Computed values

1. Heusler Ru2TiSn: r2SCAN0 calculated least direct gap 1.45 eV